DFT results

Calculations on a two-dimensional structure of Zr₂Pt₃Se₁₀ (space group C2/m) (number of layers: 1) with rVV10 yield a cleaving energy of 0.43 J m⁻².
Calculations on Pt₃SSe₂Te₃ (space group Cm) with OFR2 yield a density of states within about 0.2 eV of the Fermi energy of 0.281 states/eV per atom.
Calculations on Ca₂HFBrCl (space group I2₁2₁2₁) with rVV10 yield an atomic volume of 18.7 Å³ per atom.
With DFT-HSE06, we obtain for the (110) facet of Ti₅Mo (space group P1̄) (5.3 Å thick layer) (remark: doubtful: it includes the strain energy of another functional's geometry) a surface formation energy of 2.44 J m⁻².
With DFT-r2SCAN, we obtain for the (010) surface of Ca2PdAu (space group P21/m) (4.5 Å film) (remark: doubtful) a density of states within about 0.2 eV of the Fermi energy of 0.534 states/eV per atom.
Calculations on a neutral tantalum monovacancy (next to 8 Ta) in Ta₁₀Nb₃ (space group P1̄) (26-site supercell) with r2SCAN-L yield a density of states within about 0.4 eV of the Fermi energy of 1.261 states/eV per atom.
Calculations on Y₃Ag₈ (space group C2/m) with MACE-MPA-0 (machine-learned potential) yield an atomic volume of 20.9 Å³ per atom.
Calculations on a neutral magnesium monovacancy (site 3 of 3) in ordered Mg₀.₃₇₅Cd₀.₆₂₅Te (space group Pm) (vs. pure elements, 32 atoms/cell) with rev-vdW-DF2 (remark: doubtful: it includes the strain energy of another functional's geometry) yield a formation energy E_f of 3.87 eV.
With DFT-r2SCAN, we obtain for silver at the platinum position in L11 PtCu (space group R3̄m) (1 out of 16) a substitutional energy of 0.80 eV.
With DFT (LDA), we obtain for a two-dimensional structure of Ag₂CdP₂S₆ (space group C2/c) (2L) an IP of 6.30 eV.
Calculations on the (001) surface of Ni5Si (space group Pmmn) (9.8 Å film) with DFT-HSE06 (remark: doubtful: the cells may be in different spin or electronic states, so their differences needn't come from the stated change) yield a density of states within about 0.2 eV of the Fermi energy of 0.256 states/eV per atom, a spin polarisation of the electronic states near the Fermi level of -7.91 % and a largest single-site spin moment (m_max) of 0.875 μ_B.
Calculations on the (112̄0) facet of BaPt₃ (space group R3̄m) (6.8 Å thick layer) with HSEsol+SOC yield a work function of 3.94 eV.
With DFT-PBEsol, we obtain for the (111) facet of Y₆Al₂C (space group Fm3̄m) (5.5 Å thick layer) a work function of 3.63 eV.
With LAK, we obtain for MgScGaSe4 (space group P222) a calculated E_gap of 1.66 eV.
Calculations on Cd₂SnS₄ (space group I4̄) with DFT-PBEsol yield a calculated E_gap of 1.29 eV.
Calculations on a (101) film of La3Ti2N6 (about 8 Å thick (on the ordered crystal's own axes), with V for the outermost Ti) with HISS yield a calculated E_gap of 1.83 eV.
With DFT-PBEsol, we obtain for CrRh₅ (space group Cmmm) an atomic volume of 13.2 Å³ per atom.
Calculations on the (112̄0) facet of RbCoBiCl₆ (space group P312) (10.0 Å thick layer) with DFT-r2SCAN yield a surface formation energy of 0.17 J m⁻².
Calculations on arsenic at the selenium position in RbFeSe₂ (space group C2/c) (1 out of 16) with SCAN0 yield a total magnetization of the cell of 1 μ_B and a largest single-site spin moment (m_max) of 3.818 μ_B.
With DFT (LDA), we obtain for VPd9Sn2 (space group P4/mmm) a density of states within about 0.4 eV of the Fermi energy of 0.590 states/eV per atom, a spin polarisation of the electronic states near the Fermi level of 43.04 % and a largest single-site spin moment (m_max) of 1.056 μ_B.
Calculations on the (010) facet of Ca₃Zn₄ (space group Immm) (4.4 Å thick layer) with r2SCAN+rVV10 yield a density of states within about 0.2 eV of the Fermi energy of 0.668 states/eV per atom.
With DFT-r2SCAN, we obtain for iodine at the selenium position (next to 3 Cd and 1 Zn) in Cd₃ZnSe₂Te₂ (space group Pm) (1 out of 8) a lattice constant a of 7.328 Å, a unit cell dimension b of 4.447 Å, a unit-cell parameter c of 7.681 Å, an average distance from the dopant site to its 4 nearest neighbors of 3.031 Å and a volume change per atom of 3.325 %.
Calculations on Te substituting for Se in Ti3NSe (space group Cmcm) (1 in 6) with DFT-HSE06 yield a substitutional energy of 1.56 eV.
With HISS, we obtain for Rb3Mn2Br7 (space group I4/mmm) (remark: not the ground state) a magnetic moment per atom of 0.83 μB/atom.